1. gaseous GeH(OH)2, name: hydridodihydroxogermanium: r2SCAN-D4//ωB97X-D3(BJ) (remark: not checked against measurements) vertical ionization energy 8.59 eV, adiabatic ionization energy 7.57 eV, vertical electron affinity 0.97 eV, adiabatic electron affinity 1.80 eV, anion vertical detachment energy 2.44 eV
2. gaseous SiI4, name: silicon tetraiodide: CCSD(T)//ωB97X-D3(BJ) vertical ionization energy 9.38 eV
3. gaseous Sn(tBu)(NMe2)3, name: (tert-butyl)tris(dimethylamido)tin: B2GP-PLYP-D3(BJ)//ωB97X-D3(BJ) (remark: not checked against measurements) vertical ionization energy 7.22 eV, adiabatic ionization energy 6.86 eV, adiabatic electron affinity 0.08 eV, anion vertical detachment energy 1.15 eV
4. gaseous PbF2, name: lead difluoride: CCSD(T)//ωB97X-D3(BJ) (remark: not checked against measurements) vertical ionization energy 11.83 eV, adiabatic ionization energy 11.59 eV, vertical electron affinity 1.09 eV, adiabatic electron affinity 1.24 eV, anion vertical detachment energy 1.41 eV